Computed values

Q: What does r2SCAN with HSE06 band edges give for Cr incorporated on the Al sublattice (CrAl) in Al4GeO8 (C2/m) (Wyck. 4i, x/a = 0.46, y/b = 0, z/c = 0.29)?
A: The trap level Et − Ev (2+/3+) is 0.13 eV.

Task: estimate the r2SCAN meta-GGA result for a defect pair of Hf incorporated on the Al sublattice and an O monovacancy (HfAl–VO) in theta-Al2O3.
Answer: trap level Et − Ev (0/+) 3.62 eV and trap level Et − Ev (-/0) 4.89 eV

Task: estimate the HSE06 hybrid DFT result for a Ga monovacancy (VGa) in Ga4GeSb2Te (I-42m).
Answer: trap level Et − Ev (3-/2-) 0.62 eV and trap depth Ec − Et (3-/2-) 0.29 eV

Task: estimate the r2SCAN with HSE06 band edges result for a W self-interstitial (W(i)) in Y2WO6 (P212121) (remark: further charges may be stable; From another starting structure this defect rearranged the whole cell, so a lower form exists, its energies are upper limits, and its levels may be wrong).
Answer: trap level Et − Ev (+/2+) 3.54 eV, trap depth Ec − Et (+/2+) 1.45 eV, trap level Et − Ev (0/+) 4.14 eV and trap depth Ec − Et (0/+) 0.85 eV

Q: What does DD-RSH-CAM give for W incorporated on the Ta sublattice (WTa) in Sr4Ta2O9 (P63/m)?
A: The trap level Et − Ev (0/+) is 5.17 eV, the trap depth Ec − Et (0/+) is 2.44 eV, the trap level Et − Ev (-/0) is 6.04 eV, the trap depth Ec − Et (-/0) is 1.58 eV, the trap level Et − Ev (2-/-) is 6.57 eV and the trap depth Ec − Et (2-/-) is 1.05 eV.

Q: What does HSE06 hybrid DFT give for Co incorporated on the Cd sublattice (CoCd) in Cd5OS4 (I-4m2) (Wyckoff position 4e at (0, 0, 0.22))?
A: The trap level Et − Ev (0/+) is 0.59 eV and the trap depth Ec − Et (0/+) is 1.15 eV.

Task: estimate the HSE06 hybrid DFT result for a S-on-Mo antisite defect (SMo) in 3R-MoS2 (remark: further charges may be stable).
Answer: trap level Et − Ev (-/0) 0.67 eV and trap depth Ec − Et (-/0) 0.61 eV

Q: What does r2SCAN+rVV10 with HSE06 band edges give for an O-on-Te antisite defect (OTe) in Rb5LiO2Te (P4/mmm)?
A: The trap level Et − Ev (0/+) is 0.61 eV.

Task: estimate the r2SCAN with HSE06 band edges result for a N self-interstitial (N(i)) in Sr3P6O6N8 (P-3) (remark: further charges may be stable).
Answer: trap level Et − Ev (2+/3+) 0.65 eV

Q: What does HSE06 hybrid DFT give for interstitial H in BiCuOSe (P4/nmm) (remark: further charges may be stable)?
A: The trap level Et − Ev (-/+) is 1.07 eV and the trap depth Ec − Et (-/+) is 0.06 eV.

Q: What does r2SCAN with HSE06 band edges give for Mn incorporated on the Mg sublattice (MnMg) in CaMg3SiN4 (I41/a) (at (0.02, 0.09, 0.06), Wyckoff 16f)?
A: The trap level Et − Ev (+/2+) is 1.08 eV, the trap depth Ec − Et (+/2+) is 2.62 eV, the trap level Et − Ev (0/+) is 1.56 eV and the trap depth Ec − Et (0/+) is 2.14 eV.

Task: estimate the DD-RSH-CAM result for interstitial O in alpha-GeTe (R3m) (remark: further charges may be stable).
Answer: trap level Et − Ev (2-/0) 0.01 eV and trap depth Ec − Et (2-/0) 0.56 eV

Task: estimate the r2SCAN with HSE06 band edges result for Fe incorporated on the Mg sublattice (FeMg) in Mg4Sb2O9 (P-3c1) (4d (1/3, 2/3, z) with z = 0.31).
Answer: trap level Et − Ev (2+/3+) 0.73 eV and trap level Et − Ev (+/2+) 0.95 eV

Task: estimate the DD-RSH-CAM result for an As-on-Al antisite defect (AsAl) in In2AlAs3 (I-4m2).
Answer: trap level Et − Ev (+/2+) 0.27 eV, trap depth Ec − Et (+/2+) 0.98 eV, trap level Et − Ev (0/+) 0.66 eV and trap depth Ec − Et (0/+) 0.59 eV

Task: estimate the HSE06 hybrid DFT result for a Se monovacancy (VSe) in BaCuScTe2Se (Cmcm) (remark: further charges may be stable).
Answer: trap level Et − Ev (0/2+) 0.58 eV and trap depth Ec − Et (0/2+) 0.43 eV

Task: estimate the HSE06 hybrid DFT result for H at an interstitial site (H(i)) in La3Au3Bi4 (I-43d) (remark: further charges may be stable).
Answer: trap level Et − Ev (-/+) 0.69 eV and trap depth Ec − Et (-/+) 0.09 eV

Task: estimate the HSE06 hybrid DFT result for O incorporated on the Bi sublattice (OBi) in antiperovskite Sr3BiN.
Answer: trap level Et − Ev (0/+) 0.52 eV and trap depth Ec − Et (0/+) 0.40 eV

Task: estimate the HSE06 hybrid DFT result for a Zr monovacancy (VZr) in ZnZrNb2O8 (P2).
Answer: trap level Et − Ev (0/2+) 0.78 eV and trap depth Ec − Et (0/2+) 4.08 eV

Task: estimate the r2SCAN with HSE06 band edges result for a Be self-interstitial (Be(i)) in Zn3BeO4 (Pmn21) (remark: further charges may be stable).
Answer: trap level Et − Ev (0/+) 3.43 eV

Task: estimate the r2SCAN+rVV10 with HSE06 band edges result for La incorporated on the Ba sublattice (LaBa) in Ba2OTe (P4/nmm) (Wyckoff position 2a (0.75, 0.25, 0)) (remark: further charges may be stable).
Answer: trap level Et − Ev (0/+) 2.58 eV

Task: estimate the HSE06 hybrid DFT result for Te on Ge's site in Ag2GeTeS2 (Imm2).
Answer: trap level Et − Ev (0/+) 0.01 eV and trap depth Ec − Et (0/+) 0.97 eV

Task: estimate the r2SCAN with HSE06 band edges result for a vanadium-on-Te antisite defect in BaV2TeO8 (P21/c).
Answer: trap level Et − Ev (0/+) 1.75 eV, trap depth Ec − Et (0/+) 2.13 eV, trap level Et − Ev (-/0) 2.47 eV and trap depth Ec − Et (-/0) 1.41 eV

Q: What does HSE06 hybrid DFT give for H at an interstitial site (H(i)) in InSiSe3 (C2/m)?
A: The trap level Et − Ev (-/+) is 0.70 eV and the trap depth Ec − Et (-/+) is 0.55 eV.

Q: What does HSE06 hybrid DFT give for an As self-interstitial (As(i)) in ordered InAs0.75P0.25 (Pmm2) (remark: further charges may be stable)?
A: The trap level Et − Ev (+/3+) is 0.09 eV and the trap depth Ec − Et (+/3+) is 0.54 eV.

Q: What does DD-RSH-CAM give for a Sn-on-As antisite defect (SnAs) in chalcopyrite BeSnAs2?
A: The trap level Et − Ev (0/+) is 0.10 eV, the trap depth Ec − Et (0/+) is 1.23 eV, the trap level Et − Ev (-/0) is 0.53 eV and the trap depth Ec − Et (-/0) is 0.80 eV.

Q: What does r2SCAN with HSE06 band edges give for Ca on Rb's site in RbOH·H2O (Cmc21)?
A: The trap level Et − Ev (0/+) is 5.99 eV.

Q: What does HSE06 hybrid DFT give for Co incorporated on the Sn sublattice (CoSn) in MgCdSn2As4 (I-4) (Wyck. 2d, x/a = 0, y/b = 0.5, z/c = 0.75)?
A: The trap level Et − Ev (2-/-) is 0.56 eV and the trap depth Ec − Et (2-/-) is 0.28 eV.

Task: estimate the HSE06 hybrid DFT result for interstitial Te in BiSb3Te6 (Cm) (remark: further charges may be stable).
Answer: trap level Et − Ev (2+/4+) 0.05 eV, trap depth Ec − Et (2+/4+) 0.46 eV, trap level Et − Ev (+/2+) 0.10 eV, trap depth Ec − Et (+/2+) 0.42 eV, trap level Et − Ev (0/+) 0.26 eV and trap depth Ec − Et (0/+) 0.26 eV

Q: What does HSE06 hybrid DFT give for Br incorporated on the Te sublattice (BrTe) in Bi3SbTe6 (R-3m) (Wyckoff position 3a (0, 0, 0)) (remark: further charges may be stable)?
A: The trap level Et − Ev (0/+) is 0.74 eV.

Task: estimate the r2SCAN meta-GGA result for Te incorporated on the Al site (TeAl) in amorphous Al0.5N0.5 (site-averaged) (remark: the same calculation in HSE06 failed its lab check in oxides; a learned potential made the glass).
Answer: trap level Et − Ev (2+/3+) -0.36 eV and trap level Et − Ev (+/3+) -0.26 eV

Task: estimate the DD-RSH-CAM result for a S monovacancy (VS) in PtS2 (R-3m).
Answer: trap level Et − Ev (+/2+) 0.00 eV, trap depth Ec − Et (+/2+) 2.14 eV, trap level Et − Ev (0/+) 0.56 eV, trap depth Ec − Et (0/+) 1.59 eV, trap level Et − Ev (-/0) 1.32 eV and trap depth Ec − Et (-/0) 0.82 eV

Q: What does DD-RSH-CAM give for an O monovacancy (VO) in AgSO3F (P21) (Wyckoff position 2a (0.22, 0.62, 0.89)) (remark: further charges may be stable)?
A: The trap level Et − Ev (0/2+) is 2.22 eV and the trap depth Ec − Et (0/2+) is 5.16 eV.